Relaxed structures from a DFT study of interstitial Ti at the 90° Shockley partial in Si (Fd-3m)

They can include metastable forms and reference structures, such as a clean host or a free molecule. Learned potentials proposed many of the starting structures, and made any amorphous part.

The defect in the dipole's cell (Si576Ti, charge -2, net moment 2 μB), relaxed in r2SCAN:
577
Lattice="18.8433 -18.9121 -0.0004 21.0148 18.9121 -0.0003 0 0 15.3992" pbc="T T T"
Si 16.456 -12.989 0.039
Si 23.084 -13 0.044
Si 18.671 -12.207 0.036
Si 25.258 -12.166 0.04
Si 11.944 -9.82 0.027
Si 18.632 -9.848 0.001
Si 14.178 -9.031 -0.001
Si 7.478 -6.648 0.044
Si 9.707 -5.777 0.043
Si 31.711 -2.786 0.043
Si 30.816 3.468 0.027
Si 30.768 5.856 0.031
Si 32.984 6.705 0.036
Si 26.264 9.059 0.003
Si 28.5 9.866 0.028
Si 15.152 12.177 0.024
Si 21.751 12.21 0.029
Si 17.329 13.005 0.028
Si 23.967 12.997 0.038
Si 21.006 -16.157 0.087
Si 16.556 -15.349 0.071
Si 9.698 -3.361 0.063
Si 5.063 -2.75 0.093
Si 26.021 -0.455 0.089
Si 31.397 -0.423 0.142
Si 35.359 2.766 0.078
Si 8.65 2.885 0.124
Si 4.341 3.56 0.091
Si 17.228 15.359 0.068
Si 23.866 15.357 0.074
Si 19.407 16.161 0.076
Si 4.728 -0.395 0.23
Si 37.932 -0.393 0.156
Si 2.473 0.396 0.162
Si 35.674 0.405 0.197
Si 9.102 0.606 0.506
Si 28.012 -0.68 1.464
Si 11.364 0.611 1.466
Si 15.76 -0.397 1.724
Si 26.346 -3.682 1.848
Si 13.15 -3.469 1.839
Si 28.526 -2.928 1.83
Si 15.45 -2.741 1.84
Si 22.112 -2.748 1.85
Si 22.371 -0.397 1.816
Si 18.019 0.389 1.786
Si 24.605 0.383 1.773
Si 18.298 2.739 1.836
Si 24.987 2.718 1.85
Si 11.782 2.896 1.799
Si 27.299 3.445 1.824
Si 20.534 3.545 1.85
Si 13.997 3.589 1.821
Si 21.928 -9.869 1.926
Si 15.291 -9.837 1.929
Si 28.515 -9.805 1.876
Si 17.521 -9.058 1.922
Si 24.121 -9.072 1.921
Si 30.717 -6.785 1.862
Si 17.55 -6.697 1.888
Si 24.118 -6.739 1.89
Si 26.317 -5.995 1.878
Si 19.779 -5.91 1.885
Si 32.881 -5.937 1.931
Si 13.084 -5.848 1.887
Si 19.884 -3.552 1.855
Si 27.358 5.839 1.882
Si 14.058 5.929 1.855
Si 20.641 5.905 1.879
Si 29.607 6.636 1.948
Si 16.264 6.701 1.875
Si 22.874 6.697 1.888
Si 9.688 6.79 1.871
Si 16.278 9.048 1.904
Si 22.903 9.061 1.918
Si 11.897 9.809 1.871
Si 25.134 9.848 1.93
Si 18.475 9.853 1.915
Si 18.432 12.209 1.947
Si 17.691 -16.147 2.003
Si 19.888 -15.359 2.004
Si 13.095 -13.006 1.97
Si 19.78 -13.006 1.966
Si 15.321 -12.207 1.96
Si 21.977 -12.217 1.964
Si 10.816 -9.015 1.954
Si 10.827 -6.612 1.958
Si 6.318 -5.881 1.974
Si 32.801 -3.588 1.963
Si 6.246 -3.51 2.006
Si 34.952 -2.751 1.991
Si 8.466 -2.644 2.021
Si 31.957 2.695 2
Si 5.44 2.76 2.026
Si 34.184 3.535 1.997
Si 7.571 3.65 2.037
Si 7.51 5.981 1.972
Si 29.613 9.039 1.953
Si 25.107 12.219 1.959
Si 20.632 13.001 1.957
Si 20.524 15.357 1.993
Si 22.723 16.147 2.005
Si 1.4 -0.405 2.08
Si 34.518 -0.411 2.105
Si 39.007 0.405 2.071
Si 32.189 0.329 2.217
Si 5.8 0.412 2.176
Si 8.082 -0.307 2.367
Si 12.393 -0.302 3.457
Si 27.789 0.338 3.563
Si 14.687 0.398 3.63
Si 29.608 -3.745 3.743
Si 19.073 -0.403 3.728
Si 25.557 -0.397 3.741
Si 21.313 0.407 3.744
Si 15.008 2.743 3.739
Si 10.78 3.747 3.748
Si 25.217 -9.841 3.849
Si 20.841 -9.063 3.847
Si 27.417 -9.07 3.811
Si 14.164 -9.047 3.85
Si 27.406 -6.754 3.799
Si 14.192 -6.667 3.816
Si 20.861 -6.706 3.817
Si 29.618 -6.053 3.775
Si 16.445 -5.904 3.809
Si 23.07 -5.907 3.811
Si 23.16 -3.552 3.784
Si 16.545 -3.542 3.773
Si 18.802 -2.756 3.777
Si 25.369 -2.762 3.76
Si 12.03 -2.643 3.756
Si 28.361 2.65 3.775
Si 21.62 2.754 3.774
Si 17.231 3.534 3.764
Si 23.885 3.544 3.772
Si 17.332 5.892 3.795
Si 23.982 5.906 3.808
Si 10.784 6.053 3.785
Si 13.002 6.736 3.784
Si 19.547 6.695 3.807
Si 26.237 6.667 3.81
Si 12.997 9.058 3.796
Si 19.573 9.055 3.835
Si 26.261 9.05 3.847
Si 21.788 9.848 3.847
Si 15.188 9.85 3.824
Si 21.006 -16.16 3.935
Si 16.55 -15.353 3.921
Si 16.453 -12.993 3.889
Si 23.082 -13.004 3.894
Si 18.668 -12.21 3.886
Si 25.256 -12.173 3.892
Si 18.628 -9.851 3.853
Si 11.926 -9.846 3.877
Si 7.476 -6.65 3.894
Si 9.706 -5.778 3.894
Si 9.698 -3.363 3.913
Si 31.735 -2.869 3.927
Si 5.064 -2.75 3.942
Si 35.352 2.76 3.927
Si 30.707 3.378 3.897
Si 4.341 3.557 3.941
Si 30.711 5.796 3.887
Si 32.943 6.666 3.889
Si 28.496 9.863 3.876
Si 15.144 12.192 3.85
Si 21.751 12.209 3.877
Si 17.325 13.006 3.872
Si 23.967 12.996 3.889
Si 17.217 15.36 3.909
Si 23.868 15.356 3.922
Si 19.398 16.16 3.918
Si 37.9 -0.397 3.979
Si 2.474 0.394 4.009
Si 35.625 0.395 4.01
Si 8.652 2.884 3.973
Si 4.73 -0.396 4.079
Si 31.236 -0.592 4.258
Si 9.107 0.605 4.354
Si 29.001 -0.629 5.261
Si 11.367 0.611 5.317
Si 15.755 -0.397 5.583
Si 11.783 2.896 5.65
Si 28.517 -9.814 5.731
Si 30.719 -6.788 5.709
Si 17.546 -6.698 5.74
Si 24.146 -6.707 5.736
Si 13.082 -5.85 5.737
Si 19.775 -5.91 5.738
Si 26.35 -5.937 5.716
Si 19.878 -3.552 5.71
Si 26.398 -3.599 5.683
Si 13.148 -3.471 5.69
Si 28.611 -2.909 5.65
Si 15.447 -2.742 5.693
Si 22.106 -2.747 5.708
Si 22.345 -0.395 5.685
Si 18.011 0.391 5.651
Si 24.568 0.413 5.673
Si 18.298 2.74 5.689
Si 24.959 2.75 5.708
Si 20.535 3.546 5.703
Si 27.258 3.493 5.704
Si 13.998 3.588 5.672
Si 14.059 5.927 5.704
Si 20.641 5.905 5.73
Si 27.336 5.869 5.744
Si 16.263 6.704 5.72
Si 22.874 6.697 5.738
Si 9.691 6.783 5.724
Si 16.277 9.052 5.745
Si 11.897 9.806 5.72
Si 17.692 -16.147 5.848
Si 13.088 -13.015 5.817
Si 19.785 -13.002 5.815
Si 15.315 -12.211 5.808
Si 21.983 -12.209 5.813
Si 21.939 -9.856 5.776
Si 15.287 -9.841 5.779
Si 17.518 -9.06 5.773
Si 24.134 -9.05 5.769
Si 10.812 -9.018 5.803
Si 10.825 -6.615 5.808
Si 32.897 -5.976 5.79
Si 6.318 -5.883 5.823
Si 32.83 -3.644 5.835
Si 34.965 -2.76 5.845
Si 31.95 2.665 5.843
Si 34.173 3.526 5.84
Si 7.511 5.978 5.822
Si 29.593 6.635 5.802
Si 29.609 9.038 5.803
Si 22.903 9.06 5.769
Si 25.135 9.841 5.779
Si 18.476 9.852 5.762
Si 18.431 12.208 5.791
Si 25.108 12.214 5.808
Si 20.631 13.002 5.804
Si 20.523 15.358 5.836
Si 19.89 -15.357 5.852
Si 6.246 -3.511 5.855
Si 8.466 -2.645 5.871
Si 1.389 -0.406 5.918
Si 38.99 0.401 5.899
Si 5.441 2.758 5.875
Si 7.572 3.648 5.886
Si 22.722 16.147 5.85
Si 34.59 -0.412 5.975
Si 5.806 0.411 6.023
Si 32.304 0.315 6.111
Si 8.085 -0.308 6.215
Si 12.393 -0.3 7.311
Si 28.03 0.315 7.276
Si 25.741 -0.401 7.5
Si 14.685 0.399 7.488
Si 27.41 -6.736 7.642
Si 29.628 -6.054 7.628
Si 29.628 -3.747 7.594
Si 16.545 -3.542 7.626
Si 23.186 -3.539 7.629
Si 18.801 -2.756 7.633
Si 25.405 -2.744 7.605
Si 12.03 -2.642 7.607
Si 19.076 -0.405 7.593
Si 21.318 0.406 7.618
Si 15.009 2.745 7.592
Si 28.4 2.652 7.603
Si 21.615 2.756 7.633
Si 17.232 3.537 7.616
Si 23.873 3.553 7.638
Si 10.779 3.744 7.6
Si 17.331 5.896 7.645
Si 10.784 6.049 7.638
Si 13.002 6.733 7.633
Si 12.999 9.053 7.645
Si 16.456 -12.991 7.735
Si 23.085 -13.001 7.742
Si 18.671 -12.206 7.734
Si 25.258 -12.169 7.74
Si 11.928 -9.844 7.726
Si 18.633 -9.847 7.701
Si 25.221 -9.835 7.697
Si 20.847 -9.056 7.696
Si 27.417 -9.058 7.655
Si 14.165 -9.046 7.699
Si 14.193 -6.666 7.667
Si 20.873 -6.698 7.664
Si 7.476 -6.649 7.744
Si 16.444 -5.904 7.661
Si 23.086 -5.895 7.658
Si 9.705 -5.778 7.743
Si 30.728 3.387 7.742
Si 30.721 5.802 7.733
Si 23.977 5.913 7.667
Si 19.548 6.694 7.659
Si 26.231 6.675 7.678
Si 32.949 6.671 7.737
Si 19.572 9.054 7.685
Si 26.26 9.056 7.706
Si 15.196 9.832 7.678
Si 21.788 9.848 7.696
Si 28.496 9.865 7.727
Si 15.16 12.165 7.708
Si 21.75 12.208 7.725
Si 17.333 12.999 7.722
Si 23.967 12.993 7.737
Si 21.009 -16.158 7.781
Si 16.556 -15.35 7.766
Si 9.697 -3.363 7.763
Si 31.764 -2.895 7.783
Si 5.063 -2.751 7.789
Si 37.936 -0.396 7.836
Si 2.478 0.396 7.843
Si 35.358 2.76 7.771
Si 8.65 2.884 7.824
Si 4.343 3.559 7.789
Si 17.233 15.352 7.759
Si 23.867 15.354 7.769
Si 19.41 16.158 7.768
Si 4.731 -0.396 7.92
Si 35.679 0.401 7.873
Si 31.335 -0.608 8.12
Si 9.101 0.605 8.206
Si 29.089 -0.621 9.101
Si 11.359 0.61 9.168
Si 15.762 -0.397 9.439
Si 26.418 -3.58 9.538
Si 13.149 -3.469 9.54
Si 28.636 -2.892 9.502
Si 15.448 -2.741 9.544
Si 22.449 -0.395 9.513
Si 18.022 0.391 9.513
Si 24.717 0.406 9.461
Si 18.298 2.742 9.543
Si 24.993 2.749 9.548
Si 11.782 2.895 9.501
Si 13.995 3.59 9.523
Si 21.944 -9.85 9.624
Si 15.293 -9.836 9.627
Si 28.516 -9.806 9.578
Si 17.524 -9.056 9.621
Si 24.14 -9.043 9.618
Si 30.729 -6.795 9.558
Si 17.554 -6.694 9.588
Si 24.156 -6.699 9.585
Si 32.912 -5.994 9.641
Si 19.785 -5.905 9.586
Si 26.36 -5.922 9.564
Si 13.083 -5.848 9.587
Si 19.896 -3.547 9.556
Si 22.13 -2.741 9.553
Si 20.535 3.545 9.562
Si 27.289 3.465 9.551
Si 27.355 5.85 9.593
Si 14.057 5.931 9.557
Si 20.64 5.905 9.585
Si 29.605 6.639 9.649
Si 16.263 6.702 9.575
Si 22.872 6.701 9.595
Si 9.688 6.789 9.572
Si 16.278 9.048 9.604
Si 22.901 9.063 9.622
Si 11.9 9.801 9.569
Si 18.477 9.85 9.614
Si 25.134 9.844 9.634
Si 18.436 12.204 9.643
Si 17.703 -16.142 9.694
Si 19.898 -15.351 9.699
Si 13.098 -13.008 9.663
Si 19.79 -12.996 9.663
Si 15.323 -12.206 9.655
Si 21.988 -12.204 9.661
Si 10.815 -9.015 9.652
Si 10.826 -6.612 9.657
Si 6.316 -5.881 9.673
Si 32.861 -3.666 9.684
Si 6.243 -3.509 9.705
Si 34.986 -2.763 9.694
Si 8.464 -2.644 9.72
Si 39.038 0.41 9.74
Si 31.969 2.67 9.689
Si 5.438 2.76 9.725
Si 34.189 3.532 9.685
Si 7.57 3.649 9.736
Si 7.509 5.98 9.672
Si 29.613 9.041 9.651
Si 25.106 12.217 9.661
Si 20.635 12.998 9.655
Si 20.529 15.354 9.688
Si 22.727 16.146 9.7
Si 1.419 -0.404 9.762
Si 34.638 -0.41 9.825
Si 5.794 0.411 9.873
Si 32.365 0.328 9.96
Si 8.076 -0.308 10.066
Si 28.1 0.283 11.118
Si 12.387 -0.301 11.158
Si 14.677 0.401 11.333
Si 29.652 -3.753 11.436
Si 19.129 -0.406 11.434
Si 25.792 -0.427 11.353
Si 15.007 2.745 11.441
Si 10.778 3.747 11.448
Si 18.637 -9.844 11.55
Si 25.222 -9.831 11.547
Si 20.85 -9.055 11.545
Si 14.173 -9.038 11.548
Si 27.418 -9.05 11.505
Si 14.199 -6.66 11.514
Si 20.876 -6.7 11.513
Si 27.415 -6.727 11.493
Si 29.637 -6.057 11.473
Si 16.451 -5.899 11.508
Si 23.088 -5.899 11.507
Si 16.554 -3.538 11.472
Si 23.19 -3.547 11.477
Si 18.814 -2.753 11.476
Si 25.404 -2.75 11.467
Si 12.027 -2.643 11.456
Si 21.4 0.4 11.455
Si 28.456 2.665 11.463
Si 21.639 2.753 11.481
Si 17.229 3.538 11.467
Si 23.897 3.539 11.479
Si 17.33 5.896 11.498
Si 23.985 5.903 11.513
Si 10.783 6.053 11.486
Si 13 6.74 11.486
Si 19.546 6.698 11.51
Si 26.239 6.662 11.52
Si 12.996 9.063 11.503
Si 19.572 9.057 11.538
Si 15.194 9.837 11.535
Si 21.787 9.85 11.55
Si 21.006 -16.157 11.634
Si 16.572 -15.341 11.613
Si 16.466 -12.983 11.583
Si 23.084 -12.999 11.593
Si 18.678 -12.202 11.582
Si 25.258 -12.166 11.59
Si 11.936 -9.833 11.574
Si 7.476 -6.647 11.593
Si 9.705 -5.776 11.593
Si 9.695 -3.362 11.612
Si 31.795 -2.909 11.618
Si 5.063 -2.749 11.642
Si 35.381 2.771 11.613
Si 30.763 3.411 11.592
Si 4.341 3.56 11.64
Si 30.74 5.818 11.577
Si 32.965 6.685 11.584
Si 26.265 9.049 11.556
Si 28.498 9.867 11.575
Si 15.159 12.172 11.572
Si 21.75 12.211 11.579
Si 17.337 12.995 11.574
Si 23.966 12.998 11.589
Si 17.239 15.345 11.612
Si 23.866 15.358 11.623
Si 19.416 16.156 11.618
Si 37.99 -0.392 11.667
Si 2.47 0.396 11.708
Si 35.765 0.419 11.688
Si 8.649 2.885 11.673
Si 4.727 -0.395 11.779
Si 31.412 -0.616 11.932
Si 9.099 0.605 12.054
Si 29.22 -0.695 12.927
Si 11.359 0.612 13.017
Si 28.638 -2.919 13.34
Si 15.763 -0.397 13.273
Si 18.023 0.39 13.335
Si 11.78 2.896 13.35
Si 28.516 -9.803 13.426
Si 30.718 -6.77 13.425
Si 17.555 -6.692 13.437
Si 24.157 -6.698 13.437
Si 19.785 -5.908 13.433
Si 26.361 -5.914 13.417
Si 13.087 -5.846 13.435
Si 19.892 -3.552 13.404
Si 26.41 -3.572 13.402
Si 13.151 -3.467 13.387
Si 22.13 -2.766 13.406
Si 15.451 -2.74 13.389
Si 22.462 -0.423 13.391
Si 24.72 0.378 13.363
Ti 27.139 0.98 13.423
Si 18.304 2.74 13.386
Si 24.977 2.751 13.411
Si 20.541 3.546 13.402
Si 27.344 3.515 13.419
Si 13.994 3.59 13.371
Si 14.057 5.93 13.406
Si 20.642 5.905 13.43
Si 16.262 6.704 13.426
Si 22.876 6.694 13.44
Si 9.689 6.791 13.421
Si 11.896 9.821 13.427
Si 13.115 -12.988 13.512
Si 19.787 -12.998 13.515
Si 15.336 -12.194 13.504
Si 21.985 -12.205 13.513
Si 21.943 -9.851 13.475
Si 15.299 -9.827 13.476
Si 17.527 -9.052 13.47
Si 10.822 -9.009 13.501
Si 24.14 -9.042 13.468
Si 10.829 -6.608 13.506
Si 32.904 -5.971 13.503
Si 6.318 -5.881 13.524
Si 34.982 -2.767 13.54
Si 32.016 2.703 13.518
Si 34.221 3.558 13.53
Si 27.37 5.886 13.457
Si 7.51 5.982 13.521
Si 29.629 6.652 13.498
Si 16.278 9.05 13.457
Si 22.904 9.059 13.47
Si 29.618 9.052 13.5
Si 25.135 9.844 13.481
Si 18.475 9.853 13.466
Si 18.434 12.208 13.5
Si 25.108 12.217 13.509
Si 20.632 13.003 13.508
Si 20.526 15.359 13.543
Si 17.694 -16.143 13.551
Si 19.892 -15.354 13.553
Si 32.837 -3.637 13.56
Si 6.244 -3.51 13.556
Si 8.464 -2.644 13.571
Si 1.4 -0.402 13.63
Si 34.749 -0.403 13.619
Si 39.007 0.406 13.62
Si 5.439 2.761 13.576
Si 7.571 3.651 13.586
Si 22.724 16.15 13.554
Si 5.798 0.412 13.726
Si 32.545 0.381 13.69
Si 8.079 -0.307 13.917
Si 12.393 -0.3 15.005
Si 29.158 0.32 15.128
Si 14.685 0.399 15.176
Si 27.409 -6.728 15.344
Si 29.622 -6.016 15.343
Si 29.601 -3.7 15.323
Si 23.188 -3.553 15.335
Si 16.55 -3.539 15.319
Si 18.808 -2.756 15.323
Si 25.392 -2.743 15.332
Si 12.031 -2.641 15.305
Si 19.093 -0.409 15.263
Si 21.342 0.405 15.284
Si 15.009 2.745 15.288
Si 28.561 2.663 15.335
Si 21.628 2.755 15.324
Si 17.232 3.536 15.312
Si 23.887 3.536 15.344
Si 10.778 3.747 15.298
Si 17.332 5.894 15.345
Si 10.783 6.053 15.335
Si 13 6.737 15.334
Si 12.997 9.059 15.348
Si 25.221 -9.832 15.397
Si 20.845 -9.06 15.396
Si 27.419 -9.05 15.353
Si 14.2 -6.656 15.365
Si 20.87 -6.703 15.363
Si 16.451 -5.899 15.357
Si 23.081 -5.904 15.359
Si 23.984 5.9 15.361
Si 19.547 6.696 15.357
Si 26.233 6.676 15.381
Si 19.573 9.056 15.387
Si 15.192 9.841 15.386
Si 21.788 9.849 15.397
